DFT results

HISS gives V_As near the Al2O3/GaAs(001) interface (Ga-terminated GaAs) (d = 1.7 Å into GaAs, measured from interface 1 (Al2O3 on the upper, cation-terminated (001) face of GaAs)) (remark: one site in one model; the defect moves or rebonds away from this site; includes a wider rearrangement of the stack; a lower state of another sort isn't counted; the same calculation in HSE06 missed its lab check) a Fermi level position above the GaAs VBM where the stable charge state changes between +1 and -1 of 1.12 eV.
DFT (r2SCAN) predicts that an As vacancy in the interfacial region of pseudomorphic Al0.25Ga0.75As on GaAs(001) (d_int = 5.0 Å in Al0.25Ga0.75As (interface #1), 1NN shell: 1 Al, 3 Ga) (remark: one site in one model; a metastable level in HSE06; includes a wider rearrangement of the stack; the same calculation in HSE06 missed its lab check) has a Fermi level position above the GaAs VBM where the stable charge state changes between +1 and 0 of 0.45 eV and a Fermi level position above the GaAs VBM where the stable charge state changes between 0 and -1 of 0.43 eV.
TASK gives a near-interface V_Ga at HfO2/GaAs(110) (interface 2 (HfO2 at the lower (110) face of GaAs), 1.1 Å into GaAs, bonded to 3 As + 1 O) (remark: one site in one model; one charge is only metastable; the defect moves or rebonds away from this site; the same calculation in HSE06 missed its lab check) a Fermi level position above the GaAs VBM where the stable charge state changes between +1 and 0 of -0.43 eV and a Fermi level position above the GaAs VBM where the stable charge state changes between 0 and -1 of -0.04 eV.